{"formula": "trigonal SrSnTeO₆", "sg": "P312", "xc": "SCAN+rVV10", "remark": "doubtful: it includes the strain energy of another functional's geometry", "E_f [eV per atom]": -2.05}
{"formula": "W6Mo3Cr3C2N10", "sg": "Cm", "xc": "DFT (r2SCAN)", "remark": "doubtful: the cells may be in different spin or electronic states, so their differences needn't come from the stated change", "E_f [eV per atom]": -0.31}
{"formula": "hexagonal Co₂Al₅", "sg": "P6₃/mmc", "xc": "vdW-DF-C09", "remark": "doubtful: it includes the strain energy of another functional's geometry", "E_f [eV per atom]": -0.46, "measured": "formation enthalpy -70 kcal/mol (hexagonal)"}
{"formula": "Sr2SeBr2", "sg": "R-3m", "xc": "vdW-DF-C09", "E_f [eV per atom]": -2.44}
{"formula": "beta-RbCO₂", "xc": "DFT (PBEsol)", "E_f [eV per atom]": -1.61}
{"formula": "monoclinic Ta₃WAs₄", "sg": "Cc", "xc": "DFT (PBEsol)", "E_f [eV per atom]": -0.41}
{"formula": "tetragonal Y₅Zn", "sg": "P4/mmm", "xc": "DFT (PBEsol)", "E_f [eV per atom]": -0.10}
{"formula": "tetragonal ordered LaIr₂In₀.₅Ga₁.₅", "sg": "P4̄m2", "xc": "PET-OMat-S (machine-learned potential)", "E_f [eV per atom]": -0.66}
{"formula": "monoclinic BaCaZn", "sg": "C2/m", "xc": "PET-OMAD-S (machine-learned potential)", "E_f [eV per atom]": -0.09}
{"formula": "monoclinic Mn₂Pd₃Au₆", "sg": "C2/m", "xc": "DFT (PBEsol)", "E_f [eV per atom]": -0.14}
{"formula": "hexagonal V₃Mo₅N₈", "sg": "P6̄m2", "xc": "PET-OMat-S (machine-learned potential)", "E_f [eV per atom]": -0.73}
{"formula": "hexagonal ScAuSn", "sg": "P6̄2m", "xc": "hybrid DFT (HSE06)", "E_f [eV per atom]": -0.67}